Calculated properties

Q: What does DFT (PBEsol) give for the (001) surface of RuIr [Pmma] (9.4 Å film)?
A: The E_surf is 3.26 J m-2.

Task: estimate the r2SCAN meta-GGA result for a (001)-oriented surface of LaRuSn [C2/m] (d_slab = 5.0 Å).
Answer: E_surf 0.70 J m-2

Q: What does r²SCAN+SOC give for the (101) surface of Pd3ZnIn2 [P4/mmm] (12.0 Å film) (remark: doubtful: it includes the strain energy of another functional's geometry)?
A: The E_surf is 1.31 J m-2.

Task: estimate the DFT-LDA result for the (11-20) surface of HgBi2 [P-3m1] (9.0 Å film) (remark: doubtful: it includes the strain energy of another functional's geometry).
Answer: E_surf 0.55 J m-2

Q: What does DFT (PBEsol) give for a (100)-oriented surface of Pd4AuIn [C2/m] (d_slab = 8.4 Å)?
A: The E_surf is 1.77 J m-2.

Q: What does DFT-LDA give for a (001)-oriented surface of HfAgZn [P4/nmm] (d_slab = 10.7 Å) (remark: doubtful: it includes the strain energy of another functional's geometry)?
A: The E_surf is 2.64 J m-2.

Task: estimate the vdW-DF-cx result for a (100)-oriented surface of Y2Ni2Ga [Immm] (d_slab = 4.1 Å) (remark: doubtful: it includes the strain energy of another functional's geometry).
Answer: E_surf 1.73 J m-2

Task: estimate the PET-OMat-S (machine-learned potential) result for a (010)-oriented surface of Y3Au2Ge4 [C2/m] (d_slab = 8.7 Å).
Answer: E_surf 0.87 J m-2